DFT results

HSEsol predicts that PbCu15Cd8GaSi7Te32 in P1 has an E_form of -0.3 eV atom⁻¹.
r²SCAN predicts that ZnBe3Se3S in Pmn21 has an E_form of -1.0 eV atom⁻¹.
PBEsol predicts that full-Heusler Co2HfSi (compare: mixture) has a V_0 (PBEsol) of 12.75 Å³ per atom, a PBEsol formation energy of -0.610 eV atom⁻¹ and a largest atomic magnetic moment calculated with the PBEsol functional of 1.00 Bohr magnetons.
r2SCAN+rVV10 gives a (0 0 1)-oriented KPtGa2 surface in P21/c a surface energy γ of 0.6 J/m2.
HSE06 predicts that Sc2WO6 in P212121 has a computed bandgap energy of 4.6 eV.
r²SCAN gives ScHf3N4 in Cmmm an atomic volume of 12 Å³ per atom.
HSE06 predicts that CuMg2AlTe4 in I-42m has a computed lowest direct bandgap of 2.54 eV and a computed band gap with SOC of 2.32 eV.
r²SCAN predicts that Er5Rh2B8 in Cmmm (no spin) has an atomic volume of 13 Å³ per atom.
HSE06 predicts that Sr3Ga3TaSi2O14 in P321 has a net spin moment of 0.0 μB/atom.
r²SCAN gives Sr3VO5 in P4/ncc a computed bandgap energy of 0.5 eV.
r²SCAN gives a (1 0 0)-oriented Ti3Cu4Sn4 surface in I-42m a surface energy γ of 1.1 J/m2.
r²SCAN predicts that a neutral vacant N site (Va_N) in Ta2BN in Cmcm has a ΔM_tot per vacancy of 0.00 Bohr magnetons.
r²SCAN gives Ba4Sr5Mn8TiO27 in R3m an atomic volume of 13 Å³ per atom.
r²SCAN predicts that the (10-1) surface of UZr3C4 in P2/c (remark: on (10−1), N next to U, H to C and U) has a dissociation barrier of adsorbed NH3 (r2SCAN) of 0.72 eV and a r2SCAN saddle-point energy for NH3 dissociation of -0.06 eV.
r2SCAN+rVV10 predicts that Pb4CdTe5 in I4/m has a computed lowest direct bandgap of 1.30 eV.
r²SCAN gives Ni2Pt7Zn7Ga2 in Cmmm a ρ of 13.97 g cm⁻³, an E_hull (compound itself excluded from the hull) of 22 meV per atom, an atomization energy per atom of 4.17 eV atom⁻¹ and a total density of states (TDOS) at E_F of 0.21 per eV per atom.
r²SCAN predicts that a (0 1 0)-oriented Bi2Al4O9 surface in Pbam has a surface energy γ of 0.9 J/m2.
r²SCAN predicts that the (021) surface of Ti2RuIr2GeSi in Cc (remark: may be polar) has a surface energy γ of 2.3 J/m2.
r²SCAN gives the (10-1) surface of Fe2NiPt2Al in P2/m a work function of 4.5 eV.
a learned potential, on slabs that it relaxed and DFT didn't predicts that Cs2MgSnSe2S2 in P21212 has a mean surface energy γ of the equilibrium morphology (slabs relaxed by ML force field, not by DFT) of 0.36 J/m2, an area fraction of the dominant facet family in the Wulff shape (MLIP-relaxed slabs, no DFT relaxation) of 31 %, a flatness of the equilibrium crystal shape from slabs relaxed with a machine-learning potential rather than DFT of 1.05, an equilibrium morphology elongation (slabs optimised with an ML potential, not with DFT) of 1.59 and a sphericity of the equilibrium crystal shape from slabs relaxed with a machine-learning potential rather than DFT of 0.86.
r²SCAN predicts that a (10-11)-oriented Sc2Co3Ge surface in P63/mmc has a surface energy γ of 1.9 J/m2.
r²SCAN predicts that LiTiRhGe in F-43m has an atomic volume of 14 Å³ per atom.
r²SCAN gives W7Fe8RuSi8 in F-43m a maximum on-site magnetic moment of 0.87 Bohr magnetons, a magnetization of 0.00 T and an energy gain of the FM state over the most stable alternative spin configuration of -21 meV per magnetic atom.
r2SCAN+U+rVV10 gives Cr4Ge2O9Cl2 in P321 a net spin moment of 0.0 μB/atom.